cyclo[C(CH2CH3)(O)CHCHCHCH]_ad → CH3CH2C(O)CHCHCHCH_ad on the (111) surface of Ir | RPBE//rev-vdW-DF2 (remark: not checked against measurements) | reaction energy (each species adsorbed separately): -0.16 eV
NiSi(010) surface step Si3H8(ad) → SiH3SiHSiH3(ad) + H(ad) (Ni/Si-terminated, cell edges b < a < c) | r2SCAN+rVV10//rev-vdW-DF2 (remark: not checked against measurements; an adsorbate has partly split; the surface itself rearranges; a bond is so stretched that an adsorbate may be little more than its pieces) | reaction energy (each species adsorbed separately): -1.17 eV